Simulation summary

Formula, Symmetry, System, Functional, Remark, Result
BiCuSn, "R-3m, no. 166", at 1.5 GPa, HLE17, doubtful, DOS within ~0.2 eV of EF 0.371 states/eV per atom
Pt2Mo-type VNi2, Immm, -, DFT-r2SCAN, -, DOS within ~0.2 eV of EF 0.819 states/eV per atom; average electron speed at the Fermi level 3.619 10⁵ m/s